Computed values

r2SCAN meta-GGA gives HfV8Mo2W (P3m1) (at 2.5 GPa) a lattice constant a of 4.990 Å, a lattice constant c of 8.042 Å, a density of 9.211 g/cm³, a mean distance to the nearest neighbour of 2.595 Å, a shortest distance from V to its first shell of neighbours of 2.442 Å and a longest distance from V to its first shell of neighbours of 2.940 Å. PET-OMat-S (machine-learned potential) predicts that FeCo9Pt2 (P3m1) has a formation energy of 0.02 eV per atom.